First-principles data

We ran r2SCAN+rVV10 on yttrium hexaboride (111) [Pm-3m]/aluminum carbide (0001) [R-3m] (remark: this method failed a lab check: work of separation) and found that its work of separation is 1.28 J/m^2. We ran r2SCAN+rVV10 on ScPd<sub>3</sub>(111) [Pm-3m]/platinum(111) [Fm-3m] and found that its work of separation is 4.31 J/m^2, its shortest nearest-neighbour distance across the interface is 2.78 Å and its work function of ScPd<sub>3</sub> minus that of Pt is -1.33 eV. We ran r2SCAN+rVV10 on R-3c LaAlO3(01-12) on R-3m SnSb2Te4(0001) and found that its work of separation is 0.461 J/m^2 and its shortest nearest-neighbour distance across the interface is 2.04 Å. When potassium tetrachloroplatinate (100) [P4/mmm]/bismuth selenide (0001) [R-3m] is calculated with r2SCAN+rVV10, the work of separation is 0.176 J/m^2, the shortest nearest-neighbour distance across the interface is 3.41 Å and the interface dipole potential is -0.561 eV. We ran r2SCAN+rVV10 on silver selenate (001) [Fddd]/molybdenum ditelluride (0001) [P6<sub>3</sub>/mmc] and found that its work of separation is 0.511 J/m^2, its shortest nearest-neighbour distance across the interface is 3.00 Å and its interface dipole potential is 1.13 eV. When I4/mmm Ba4Sb2O(001) on P4/nmm Ba2OTe(001) is calculated with r2SCAN+rVV10, the work of separation is 0.684 J/m^2, the shortest nearest-neighbour distance across the interface is 3.54 Å and the interface dipole potential is -0.217 eV. When dimolybdenum carbide (101) [Pbcn]/Gd<sub>2</sub>BiO<sub>2</sub>(101) [I4/mmm] is calculated with r2SCAN+rVV10, the work of separation is 2.35 J/m^2, the shortest nearest-neighbour distance across the interface is 2.05 Å and the work function of Mo<sub>2</sub>C minus that of Gd<sub>2</sub>BiO<sub>2</sub> is 1.57 eV. We ran r2SCAN+rVV10 on P-43m Cu3TaTe4(110) on I-42d CuInS2(101) and found that its work of separation is 0.669 J/m^2, its shortest nearest-neighbour distance across the interface is 2.17 Å and its interface dipole potential is -0.978 eV. We ran r2SCAN+rVV10 on I4/mmm In(110) on I-4 Ni3P(110) and found that its work of separation is 1.91 J/m^2, its shortest nearest-neighbour distance across the interface is 2.50 Å and its work function of In minus that of Ni<sub>3</sub>P is -0.800 eV. When hafnium carbide (100) [Fm-3m]/silver indium oxide (01-12) [R-3m] is calculated with r2SCAN+rVV10 (remark: this method failed a lab check: work of separation), the work of separation is 2.09 J/m^2. We ran r2SCAN+rVV10 on alumina(01-12) [R-3c]/potassium hexachlorostannate (100) [Fm-3m] and found that its work of separation is 0.451 J/m^2, its shortest nearest-neighbour distance across the interface is 2.58 Å and its interface dipole potential is 3.01 eV. We ran r2SCAN+rVV10 on dihafnium silicide (211) [I4/mcm]/boron phosphide (110) [F-43m] (remark: this method failed a lab check: work of separation) and found that its work of separation is 3.33 J/m^2.